AuTe₂Se (space group No. 12) by r2SCAN+rVV10 => states at the Fermi level 0.50 per eV per atom